YAlN2 (P4/mmm) by PBE (remark: doubtful: it includes the strain energy of another functional's geometry) → formation energy per atom -1.00 eV per atom
InCuPtSn (F-43m) by PBEsol (remark: doubtful: it includes the strain energy of another functional's geometry) → formation energy per atom 0.10 eV per atom
Pb7S4Se3 (R3m) by PBE → formation energy per atom -0.56 eV per atom
Ga2InSb3 (P3m1) by rVV10 (remark: doubtful: it includes the strain energy of another functional's geometry) → formation energy per atom -0.09 eV per atom